Compound & Space group & Theory & Incompressibility [GPa] \\
\hline
NaCu$_{3}$O$_{2}$ & R$\bar{3}$m & SevenNet-0 (machine-learned potential) & 69 \\